DFT results

Q: What does r2SCAN meta-GGA give for ScInS₂ (scandium indium sulfide) in P6₃/mmc?
A: The calculated minimum direct energy gap is 1.613 eV.

Task: estimate the DFT (PBEsol) result for Lu on the Sn site in CZTS (Cu₂ZnSnS₄) in I4̄2m (1 in 4).
Answer: substitution energy E_sub -2.7 eV